Computed values

According to HSE, a substitutional Ru atom in cubic diamond (carbon) (charge +1, spin 1/2, about D2d symmetry, nucleus: C with 4 C at 1.54 to 1.56 Å, 2.97 Å from the atom with the most spin, mean of 4 alike) has a ¹³C hyperfine tensor eigenvalue with the smallest absolute value of 0.22 MHz, a ¹³C hyperfine tensor eigenvalue with the second-largest absolute value of -1.94 MHz, a principal ¹³C hyperfine coupling constant of largest magnitude of -2.06 MHz and a core-polarization contribution to the ¹³C isotropic hyperfine coupling constant of 0.08 MHz.